First-principles data

At the optB88-vdW level, a nanosheet of CdH2O2 (space group P-3m1) (1 layer thick) (remark: doubtful) shows a hole mass (harmonic mean over directions) of 1.403 m_e.
According to PBEsol+U, spinel MgAl2Se4 has a hole mass (harmonic mean over directions) of 0.618 m_e.
At the rVV10 level, a nanosheet of orthorhombic germanium monosulfide (space group Pnma) (2L) shows a hole mass (harmonic mean over directions) of 1.517 m_e.
At the DFT (LDA) level, Sb2Se3 (space group Pnma) shows a hole mass (harmonic mean over directions) of 0.417 m_e.
At the vdW-DF2 level, lithium gallium selenide (space group I-42d) shows a hole mass (harmonic mean over directions) of 0.455 m_e.
According to DFT (LDA), a nanosheet of tetragonal bismuth oxyiodide (2L) has a hole mass (harmonic mean over directions) of 0.498 m_e.
According to rev-vdW-DF2, a nanosheet of ordered WSe0.5Te1.5 (space group C2/m) (2L) has a hole mass (harmonic mean over directions) of 0.438 m_e.
At the DFT (LDA) level, HfSn2S5Se (space group Cm) (remark: doubtful: the gap is so narrow that the bands may be inverted) shows a hole mass (harmonic mean over directions) of 0.373 m_e.
According to DFT-r2SCAN, MgCdZn2Si2O8 (space group C2/m) has a hole mass (harmonic mean over directions) of 1.123 m_e and an energy of mixing from MgZnSiO4 and CdZnSiO4 in the Imma structure of 20.23 meV/atom.
At the PBE+D3 level, a sheet of CdSnS2 (space group R3m) (1 layer) shows a hole mass (harmonic mean over directions) of 0.284 m_e.
According to rev-vdW-DF2, Sn2Ge2SSe3 (space group Pm) has a hole mass (harmonic mean over directions) of 0.257 m_e.
At the DFT-PBEsol level, InGa3P3As (space group P1) shows a hole mass (harmonic mean over directions) of 0.156 m_e.
At the DFT (LDA) level, In2Al3As5 (space group R3m) shows a hole mass (harmonic mean over directions) of 0.118 m_e.
At the PBE+D3(BJ) level, Zn2CdGa2GeO8 (space group Cm) (remark: doubtful) shows a hole mass (harmonic mean over directions) of 2.129 m_e.
At the revPBE level, YInZn2Si2N6 (space group P1) shows a hole mass (harmonic mean over directions) of 1.432 m_e and an energy of mixing from YZnSiN3 and InZnSiN3 in the Cc structure of 1.099 meV/atom.
According to r²SCAN+D3(BJ)-ATM, a nanosheet of Sn3Se2S4 (space group P-1) (1 layer thick) has a hole mass (harmonic mean over directions) of 0.456 m_e.
According to mBJ, HfSn2GeO8 (space group P2/m) has a hole mass (harmonic mean over directions) of 1.931 m_e.
At the LAK level, Hf3SiO8 (space group Immm) shows a hole mass (harmonic mean over directions) of 1.736 m_e.
At the r²SCAN+D3(BJ)-ATM level, Mg2CdZn3O6 (space group C2) shows a hole mass (harmonic mean over directions) of 0.780 m_e.
According to DFT-PBEsol, a nanosheet of B6C3SeS2 has a hole mass (harmonic mean over directions) of 0.388 m_e and a highest zone-centre vibration of the computed cell of 1005 cm⁻¹.
At the DFT-PBEsol level, rock-salt cesium fluoride (space group Fm-3m) shows a hole mass (harmonic mean over directions) of 1.820 m_e.
At the DFT-PBEsol level, Y4MgZnS8 (space group F-43m) shows a hole mass (harmonic mean over directions) of 0.552 m_e, a shear modulus (Hill average) of 26.08 GPa, a Young's modulus (Hill average) of 69.50 GPa, a highest zone-centre vibration of the computed cell of 335.0 cm⁻¹, an energy of mixing from Y2ZnS4 and Y2MgS4 in the Fd-3m structure of 1.855 meV/atom and a Poisson's ratio (Hill average) of 0.333.
According to DFT-PBEsol, ordered Si0.5Ge2.5N4 (space group R-3m) has a hole mass (harmonic mean over directions) of 0.748 m_e and an energy of mixing from Si3N4 and Ge3N4 in the Fd-3m structure of -0.468 meV/atom.
At the PBE+D3 level, ordered Ge0.5Si0.5P (space group Cm) shows a hole mass (harmonic mean over directions) of 0.322 m_e.